| Formula | Space group | Case | Functional | Remark | Result | measured |
|---|---|---|---|---|---|---|
| Hf3Al2B4 | #155 | - | LDA | - | electronic density of states near the Fermi level (within about 0.2 eV) 0.126 states/eV per atom | - |
| TiNbCSi | #25 | - | GGA-PBEsol | - | electronic density of states near the Fermi level (within about 0.2 eV) 0.621 states/eV per atom; Hill-averaged shear modulus G_H 61.47 GPa; polycrystalline Young's modulus (Hill) 165.0 GPa; Poisson's ratio ν_H in the Hill approximation 0.342; polycrystalline longitudinal sound velocity 6.835 km s⁻¹; S-wave velocity of the polycrystalline material 3.346 km s⁻¹ | - |
| Cr5Ta | #191 | - | OFR2 | - | electronic density of states near the Fermi level (within about 0.2 eV) 0.841 states/eV per atom | - |
| PdNiIn2 | #123 | - | MS2 | - | electronic density of states near the Fermi level (within about 0.2 eV) 0.371 states/eV per atom; Fermi velocity averaged over the Fermi surface 8.290 10⁵ m/s | - |
| Al4AsTe3 | #139 | - | optPBE-vdW | - | electronic density of states near the Fermi level (within about 0.2 eV) 0.328 states/eV per atom | - |
| Zr2PdAuCu2In2 | #115 | keeping the Zr2PdNiCu2In2 lattice | GGA-PBEsol | - | electronic density of states near the Fermi level (within about 0.2 eV) 0.206 states/eV per atom | - |
| FePt | #129 | - | HSE | doubtful: it relaxed to a cell whose proportions differ from the given one's by over 8% | electronic density of states near the Fermi level (within about 0.2 eV) 0.299 states/eV per atom; spin polarisation near the Fermi level -21.86 %; highest spin magnetic moment among all atomic sites 3.413 μB | FePt (CuAuI type, P4/mmm): ordered moment 2.8 μB (for Fe, 300 K, atomically ordered) |
| AuCd-type MoPt | - | [010]–[001] shear strain: +2.4% | r²SCAN | - | electronic density of states near the Fermi level (within about 0.2 eV) 0.657 states/eV per atom; Fermi velocity averaged over the Fermi surface 4.008 10⁵ m/s; energy difference ΔE with respect to the unstrained lattice 3.699 meV atom⁻¹; τ_shear 3.202 GPa | - |